biaxially strained (−3.0%) clean Si(001)-(2×1), neutral S atom on Si's site, 2.22 nm² surface cell / r2SCAN+rVV10 (remark: this method missed its lab check; its electronic state is in doubt; may include the trapping of the dopant's carrier) / E<sub>seg</sub>, 9th → 3rd layer, under a dimer row (negative if favorable): -1.34 eV / energy of the atom in the sixth layer relative to the ninth layer: -0.12 eV